Simulation summary

r2SCAN predicts that Co2AlGaGe2 (Pmc21) (1 + 1 superlattice) has a DOS near EF (about ±0.4 eV) of 0.526 states/eV per atom.
LDA predicts that MgSiSb2 (I-42d) has a hole conductivity effective mass (directional harmonic mean) of 0.148 m_e.
PBEsol+DMFT predicts that Co₂Nb (Fd3̄m) has a largest screened d-shell local moment in the paramagnetic phase of 0.246 Bohr magnetons, a maximum instantaneous local moment of a d shell of 1.751 Bohr magnetons and a mass enhancement m*/m of 1.386.
PBEsol predicts that MgBaPH (P3m1) has a hole conductivity effective mass (directional harmonic mean) of 0.457 m_e, a G_Hill of 29.74 GPa, a Hill-averaged Young's modulus of 72.61 GPa, a c11 of 111.6 GPa, a c12 of 46.91 GPa and a c13 of 26.72 GPa.
OFR2 predicts that AlNiPdPt (Pmmm) has a net spin moment of 0.16 μB/atom.
MACE-MPA-0 (machine-learned potential) predicts that Sr₂H₂O₂ClBr (P3m1) has a G_Hill of 14.72 GPa, a Hill-averaged Young's modulus of 38.57 GPa, a c11 of 62.10 GPa, a c12 of 25.31 GPa, a c13 of 19.84 GPa and a c33 of 52.60 GPa.
LAK gives ScZr3P2 (I4mm) a DOS near EF (about ±0.4 eV) of 0.581 states/eV per atom.
PET-MAD-S 1.6 (machine-learned potential) gives A15 Mo3Al (Pm-3n) an E_f of -0.25 eV per atom.
PBEsol+DMFT predicts that NiPt₂ (I4/mmm) has a largest screened d-shell local moment in the paramagnetic phase of 0.352 Bohr magnetons, a maximum instantaneous local moment of a d shell of 1.064 Bohr magnetons and a mass enhancement m*/m of 1.442.
HSE06 gives GaInSc₄S₂ (P6̄m2) (1:1 superlattice) (remark: doubtful: it includes the strain energy of another functional's geometry) an E_f of -1.29 eV per atom.
r2SCAN predicts that BiBaN₃ (Pm3̄m) has a DOS near EF (about ±0.4 eV) of 1.007 states/eV per atom.
r2SCAN gives TaHfCrC₃ (Imm2) (remark: doubtful: it includes the strain energy of another functional's geometry) an E_f of -0.58 eV per atom.
SOGGA gives Al₂Te₃ (I4₁md) a hole conductivity effective mass (directional harmonic mean) of 0.352 m_e and a median optical transition energy of 4.394 eV.
LDA predicts that a nanosheet of Sc₂Se₃ (two monolayers stacked with a 180° twist, selenium above deeper-lying selenium) has an IP of 6.44 eV.
PBEsol+D3 gives MgCa₂Ba (P4mm) an E_f of -0.02 eV per atom.
PBEsol+DMFT gives Fe₂CoMn (P4/mmm) (2:2 superlattice) a largest screened d-shell local moment in the paramagnetic phase of 2.212 Bohr magnetons and a maximum instantaneous local moment of a d shell of 2.589 Bohr magnetons.
HSE06 gives Hg₂Zn₃MgTeSSe₄ (Cm) (1:1 superlattice) a calculated energy band gap of 1.20 eV.
PBEsol predicts that Rb2TeSeS4 (P1) (remark: doubtful) has a hole conductivity effective mass (directional harmonic mean) of 1.266 m_e.
r2SCAN+rVV10 gives AlSn₂Ni₂ (P3̄m1) an E_f of -0.20 eV per atom.
MACE-MPA-0 (machine-learned potential) gives MgAs₂ (I4₁22) a bulk modulus of 40 GPa.
OFR2 gives Ni₂FeNb (P4/mmm) a DOS near EF (about ±0.4 eV) of 0.645 states/eV per atom, a spin polarization P close to the Fermi level of -60.54 % and a largest local magnetic moment (spin contribution) of 1.091 Bohr magnetons.
PBEsol+U gives BaSrFeRuO6 (R-3m) (2 + 2 superlattice) a net spin moment of 0.71 μB/atom.
PBEsol predicts that FeMn₃Ta₄ (Pmmm) has a mass density of 14.17 g/cc, a mean nearest-neighbor separation of 2.611 Å, a unit cell dimension a of 3.031 Å, a lattice parameter b of 4.276 Å, a unit-cell edge length c of 8.538 Å and a mean interatomic distance between tantalum and its 8 nearest neighbouring atoms of 2.619 Å.
PBEsol gives AgCuP₂N₄ (I4̄) (1:1 superlattice) a mean atomic volume of 10.2 Å3/atom.